DFT results

At the PBEsol on r²SCAN+rVV10 geometries level, an unsupported 4-cation-layer (101) slab cleaved from ferroelectric o-Hf0.5Zr0.5O2 (Pca21) (polar axis c, Hf and Zr in alternate planes, 1×2 cell, with 1 × (O²⁻ added on the positive face and O²⁻ taken off on the negative face) per 74 Å² cell) (remark: not checked against measurements) shows an E_rel of the parent crystal (reference: bulk monoclinic P21/c) of 55.2 meV per cation. At the r²SCAN on r²SCAN+rVV10 geometries level, an m-HfO2 (001) slab in vacuum (P21/c, 4 cation layers) (with 2 H2O taken up on each face per 26 Å² cell) (remark: not checked against measurements; sensitive to the arrangement of H) shows an absolute vacuum-level difference between the two surfaces of 0.01 eV. According to r2SCAN, phosphorus on the oxygen site in bromellite (BeO) has a Bader charge of the P atom in charge state +5 of 2.31 e, a Bader charge of the P atom in charge state +2 of -0.18 e, a Bader charge of the P atom in charge state +1 of -0.95 e, a Bader charge of the P atom in charge state 0 of -1.64 e and a Bader charge of the P atom in charge state -1 of -2.32 e. At the PBEsol ΔSCF on HSE06 geometries level, a Si atom (bonded to 4 O at 1.60 to 1.63 Å; 4.6 Å from the defect's centre; 4.9 Å into the amorphous SiO2 from the interface at the Si face (0001) of 4H-SiC) at interstitial H (charge +1; 1.6 Å into the amorphous SiO2 from the interface at the Si face (0001) of 4H-SiC) in a stack of nitrided SiO2 on the polar faces of 4H-SiC (remark: atoms' shifts narrowly missed their lab check; one small model of the interface; the frozen core made Si's shifts 12% too large in test molecules) shows a Si 2p core-level shift (CLS) referenced to the same atom in the defect-free cell of 0.19 eV, a Si 2p binding-energy shift excluding final-state screening, vs. the same atom with no defect of 0.21 eV and a ΔEB^final(Si 2p), screening term only, vs. the same atom without the defect of -0.02 eV. At the transition-state theory on r²SCAN+rVV10 level, the reaction F* + MoOCl4 → MoOFCl4* (bound by one of its O in the place of that F) on a-Al2O3 with 7.2 F/nm² (1.11 nm² cell, gas at 10 Pa) (remark: this method missed its lab check on sticking probabilities; includes a rearrangement of the surface; one patch of a glass that a learned potential made; the product can fall back, so it assumes a further step that takes 1 s; the slab has a lower form; with estimated vibrations) shows a log10 of the net rate per site in s⁻¹ at 150 °C, for this reaction in the absence of competing ones of -7.6, a log10 of the net rate per site in s⁻¹ at 250 °C, for this reaction in the absence of competing ones of -8.4, a log10 of the net rate per site in s⁻¹ at 350 °C, for this reaction in the absence of competing ones of -9.4 and a log10 of the net rate per site in s⁻¹ at 450 °C, for this reaction in the absence of competing ones of -10.1. According to ωB97M-V/SMD//B3LYP-D4, the aqueous cleavage of the Ge-Cl bond of Ge(OH)3-Cl by H3PO4 (3 further explicit waters, etchant at 1 mol/L, associative path) (remark: this method missed its lab check) has a gas-phase electronic term ΔE‡_gas of the Gibbs energy of activation at 25 °C of -148.8 kJ/mol, an implicit solvation term in ΔG‡ (25 °C) of 104.5 kJ/mol, a zero-point component ΔE_ZPE of the Gibbs activation energy at 25 °C of 7.8 kJ/mol, a ΔH_therm contribution to ΔG‡(25 °C) of -6.7 kJ/mol and an entropic contribution (−TΔS‡) to the Gibbs free energy of activation at 25 °C of 70.1 kJ/mol. According to rev-vdW-DF2, the elementary step CCO* + * → CO* + C* on Ru(10-11) (remark: not checked against measurements) has a ΔE_rxn (species adsorbed separately) of -0.98 eV. At the r²SCAN+rVV10 level, an unsupported 4-cation-layer (111) slab cleaved from ferroelectric o-ZrO2 (Pca21) (polar axis c, with 4 H2O taken up on each face and 1 × (H⁺ taken off on the positive face and H⁺ added on the negative face) per 46 Å² cell) (remark: not checked against measurements) shows an avg. O bond length (O CN = 3, positive polar face) of 2.14 Å, a ⟨q_Bader⟩ of O_3c at the positive polar surface of -1.31 e, an avg. O bond length (O CN = 4, positive polar face) of 2.20 Å, a ⟨q_Bader⟩ of O_4c at the positive polar surface of -1.34 e, an average length of the bond from OH to its 1 coordinating metal ion at the positive polar termination of 2.12 Å and an avg. Bader partial charge of OH (bound to 1 cation, positive polar surface) of -0.70 e. According to ωB97M-V//ωB97X-D3(BJ), gaseous BMe(SiCl3) (name: methyl(trichlorosilyl)boron) (remark: not checked against measurements) has an EA_ad of 1.56 eV. According to ωB97M-V//PBE0-D3(BJ), the gas-phase reaction TiI(OMe)3 → TiI(OMe)2 + OMe (remark: not checked against measurements; unsure, as CCSD(T) disagrees) has a bond dissociation enthalpy (BDE) at 298 K of 369.3 kJ/mol, a reaction Gibbs energy, ΔrG, at T = 298 K and p = 1 bar of 316 kJ/mol, a reaction Gibbs energy, ΔrG, at T = 500 K and p = 1 bar of 278 kJ/mol and a reaction Gibbs energy, ΔrG, at T = 700 K and p = 1 bar of 240 kJ/mol. At the r²SCAN+rVV10 level, t-phase ZrO2 (space group P42/nmc) with 12.5 cation% Ti (clamped to the polar phase's (001) plane at +2% biaxial strain, in its own lowest orientation, one quasi-random Zr28Ti4O64 cell) (remark: not checked against measurements; the tetragonal cell is distorted, and is tetragonal only on average) shows an orientationally averaged ε∞ of 5.12. According to r2SCAN, interstitial O2 in low-density a-InGaZnO4 (4.75 g/cm³) (at a site beside a void where it rests at charge 0 as a triplet O2 molecule, with O bonded to no metal, and O bonded to no metal, Fermi level at the conduction band minimum, against O2 gas) (remark: a learned potential made the glass; not checked against measurements, and a related check on crystals missed; without dispersion; one site in one model) has a defect formation energy, q = 0 of -0.16 eV. At the PBEsol level, the band of the Si-C stretch of CH2 bonded to C and Si (mixed with the skeletal bend at Si bonded to C, two Cl and O; symmetric Si-O stretch of O bonded to two Si; one mode per cell) at the reacting site after the step O-H* + Si(nPr)Cl3 → O-Si(nPr)Cl2* + HCl on OH-terminated α-cristobalite SiO2(101) with 4.9 single Si-OH groups per nm² (1.6 nm² cell) (remark: not checked against measurements; the product may have lower forms) shows a surface-normal component of the infrared intensity per cell of 0.4 km/mol. According to r²SCAN-D4//ωB97X-D3(BJ), the gas-phase dissociative electron attachment e⁻ + Cu(acac)(PF3) → Cu(PF3) + acac⁻ (acac: acetylacetonato) (remark: not checked against measurements) has a thermochemical threshold at 0 K of 1.90 eV. At the HSE06 ΔSCF level, an O atom (bonded to 1 Si at 1.60 Å and 1 Al at 1.77 Å with an angle of 131°; 0.5 Å into the amorphous Al2O3 from the interface) in a stack of amorphous SiO2 with an amorphous Al2O3 overlayer (remark: atoms' shifts narrowly missed their lab check; one small model of the interface) shows an O 1s XPS peak shift towards higher binding energy from the average position inside the amorphous Al2O3 of -0.46 eV. According to HSE06//r²SCAN+rVV10, the reaction Cl(g) → Cl(surface) on Cl adsorbed on clean Ge(100)-p(2×2) with tilted dimers, 12.5 atoms/nm² (1.28 nm² cell) (remark: r2SCAN+rVV10 missed its lab check on metals; a rebuilt layer, which a real surface needn't reach) has a coverage-averaged reaction energy, 0 → this coverage of -2.88 eV. According to r²SCAN+rVV10, the reaction Si-H + CH3OH → Si-OCH3 + H2 of one molecule with one Si-H bond in amorphous hydrogenated silicon nitride (SiN:H) with 20 atomic percent hydrogen (simulation cell Si44N62H26) (at one 1.47 Å bond picked as typical, with the attacked Si bonded to H at 1.47, N at 1.69, N at 1.70 and N at 1.71 Å, and the leaving H to 1 Si) (remark: barely checked against measurements; the glass is a bond-switching model; probably about 0.2 eV too low, to judge by coupled cluster on molecules) has a barrier height ΔE‡ relative to the infinitely separated molecule and glass of 1.78 eV and an energy barrier relative to the most stable pre-reaction complex at the bond of 2.71 eV. At the harmonic transition-state theory on optB88-vdW//rev-vdW-DF2 level, the reaction MoO(OH)N* + H* → MoON* + H2O* on Mo/N-terminated β-Mo2N(001) (remark: the same calculation in rev-vdW-DF2 missed its lab check on barriers; the saddle is only one stage's, and another may be higher; DFT didn't follow the whole path) shows a log10(kf/s⁻¹) at 200 °C, per site at unit coverages of -7.3, a log10(kf/s⁻¹) at 300 °C, per site at unit coverages of -3.7, a log10(kf/s⁻¹) at 400 °C, per site at unit coverages of -1.1 and a log₁₀(k_−1/s⁻¹), reverse step, per site with θ = 1 for each reacting adsorbate, T = 300 °C of 9.2. According to r2SCAN, Y/Ta co-substituted Pca2₁ Hf0.5Zr0.5O2 (Y on 3.12% of cation sites, Ta on 3.12% of cation sites) (stress-free, one quasi-random Hf15Zr15YTaO64 cell, single domain, axis 1 the long one and 3 along the polarization as counted from fluorite) (remark: not checked against measurements) has a piezoelectric tensor element e33 of -1.42 C/m2, a piezoelectric tensor element e31 of -2.03 C/m2, a piezoelectric tensor element e32 of -1.68 C/m2, a piezoelectric tensor element e15 of -0.32 C/m2 and a piezoelectric tensor element e24 of 0.68 C/m2. According to r2SCAN, an O atom (bonded to 3 In; 3.44 Å from the defect) at an O vacancy (charge 0; the missing O was bonded to 1 In, 1 Ga and 1 Zn; nearest metals Ga at 1.5 Å, In at 1.9 Å, Zn at 2.5 Å, Ga at 3.4 Å and Zn at 3.5 Å) in amorphous oxide with a metal composition of In:Ga:Zn = 2:1:1 (remark: not checked against measurements; a learned potential made the glass; with the core hole its sign may differ) has an initial-state O 1s core-level binding energy shift relative to the O average in the defect-free film of -0.61 eV and a defect-induced initial-state shift in the O 1s binding energy of the same atom of -0.09 eV. At the ωB97M-V//ωB97X-D3(BJ) level, gaseous AlCl(OPh) (name: chloro(phenoxo)aluminium) (remark: not checked against measurements) shows an adiabatic ionization potential of 7.32 eV. At the DD-RSH-CAM level, H on O's site in ferroelectric LiNbO3 in R3c (remark: this method missed its lab check) shows a transition level (3+/+) above Ev of 4.03 eV, a transition level (3+/+) below Ec of 2.27 eV, a donor level (+/0) above Ev of 4.99 eV and a donor ionization energy (+/0) of 1.31 eV. According to RPBE//rev-vdW-DF2, the reaction cyclo[CH2CH2CH2CHCH]* → cyclo[CH2CH2CHCHCH]* + H* on Si-terminated C49-TiSi2(021) (axes a < c < b) has a forward activation barrier from the adsorbed reactant of 1.30 eV and a transition-state energy relative to the gas-phase reactant of 1.05 eV. At the r²SCAN+rVV10 level, boron-doped wurtzite AlN (8.33% of cation sites) ((0001) film at -3% biaxial strain, one quasi-random Al44B4N48 cell, single domain) shows a frozen-ion piezoelectric stress coefficient e33 of -0.60 C/m2, an internal-strain contribution to the piezoelectric constant e33 of 1.30 C/m2 and a clamped-ion elastic stiffness constant c33 of 559 GPa. At the r²SCAN-D4//ωB97X-D3(BJ) level, the gas-phase dissociation LaCl2(OMe) → LaCl2 + OCH3 (remark: not checked against measurements) shows a BDE(0 K) of 4.74 eV. According to ωB97M-V//ωB97X-D3(BJ), the EI fragmentation LaCl3(NH3) + e⁻ → [NH3]⁺ + LaCl3 + 2e⁻ (gas phase) (remark: not checked against measurements) has a thermochemical threshold at 0 K of 11.35 eV. At the r2SCAN level, Li2Pd intermetallic in P6/mmm (r2SCAN structure) (remark: the lattice has imaginary phonons at 295 K in one or more functionals) shows a ρ₀λ product along a (constant mean free path approximation) of 20.3 ×10⁻¹⁶ Ω m², a (ρ₀λ)_c, constant mean free path of 7.32 ×10⁻¹⁶ Ω m² and a ρλ (constant λ, from direction-averaged σ) of 12.7 ×10⁻¹⁶ Ω m². At the transition-state theory on rev-vdW-DF2//r²SCAN+rVV10 level, Mo(CO)6 adsorbed on a full inhibitor layer of pyrrole (bound by pyrrole → C4H4N* + ½ H2; 4.7 per nm²) on W (110), bare (1.48 nm² cell) (remark: not checked against measurements; with estimated vibrations) shows an Arrhenius Ea for molecular desorption at 250 °C of 0.44 eV, a common logarithm of k_des in s⁻¹ for the molecularly adsorbed species leaving intact at 150 °C of 11.2, a common logarithm of k_des in s⁻¹ for the molecularly adsorbed species leaving intact at 250 °C of 12.2 and a common logarithm of k_des in s⁻¹ for the molecularly adsorbed species leaving intact at 350 °C of 12.9. According to r²SCAN+rVV10, a hexagonal wurtzite Ga0.67Sc0.33N(0001) slab between the Nb-terminated (111) surfaces of two NbN electrodes shorted together (8 cation planes thick, ordered alloy with zigzag chains of the rarer cation, rock-salt NbN strained to fit the film, abrupt single-domain model, planes counted from the interface that the polarization points away from) (remark: not checked against measurements; the electrode is strained by up to 6.2%) has a local density of states at the Fermi energy in cation plane 1 of 0.045 per eV per cation, a local density of states at the Fermi energy in cation plane 2 of 0.0037 per eV per cation, a local density of states at the Fermi energy in cation plane 3 of 0.00061 per eV per cation, a local density of states at the Fermi energy in cation plane 4 of 0.00010 per eV per cation, a local density of states at the Fermi energy in cation plane 5 of 0.00026 per eV per cation and a local density of states at the Fermi energy in cation plane 6 of 0.0024 per eV per cation. According to ωB97M-V//r²SCAN+rVV10, the reaction GeH4(g) + Cl* → H* + GeH3Cl(g) (exchange with a surface group; the two bonds swap partners) at a surface Si atom on Si(001)-(2×1):Cl at an in-plane strain of +1.5% (2.44 nm² cell) (remark: not checked against measurements) has an adsorption energy before reaction (negative if bound) of -0.16 eV, an E(separated products) − E(separated reactants) of 0.25 eV, a ΔE_rxn from the separated reactants to the adsorbed products, prior to desorption of 0.00 eV and an energy needed to release the adsorbed product into the gas phase of 0.25 eV. According to HSE06 on r²SCAN geometries, an In atom (bonded to 5 O at 2.07 to 2.24 Å) in a-In-Ga-O (cation ratio In:Ga = 3:1) (defect-free, quenched sample 2) (remark: such values missed their lab check, which had only other elements; a learned potential made the glass) has a C_Q (e²qQ/h) of ¹¹⁵In of 222 MHz. According to LDA, polar orthorhombic (Pca21) Hf0.5Zr0.5O2 with Y on 6.25% of the cation sites and compensating vacancies on 1.56% of the O sites (stress-free, one quasi-random Hf15Zr15Y2O63 cell, single domain, axis 1 the long one and 3 along the polarization as counted from fluorite) (remark: not checked against measurements) has a C44 of 85 GPa, a C55 of 85 GPa and a C66 of 121 GPa.